Calculated properties

[HSE12s] Cu3CoTi4 (I4mm), neutral titanium vacancy (V_Ti) (site 2 of 3), 32-atom cell: density of states within about 0.4 eV of the Fermi level = 0.549 states/eV per atom
[DFT (r2SCAN)] AgCu7 (Fmmm), Au substituting for Cu (site 2 of 3), 1 in 28: density of states within about 0.4 eV of the Fermi level = 0.284 states/eV per atom